{"compound": "ordered Sc0.5Ga0.5N", "space_group": "P3m1", "method": "RPBE", "remark": "doubtful: it includes the strain energy of another functional's geometry", "E_form [eV atom⁻¹]": -0.97}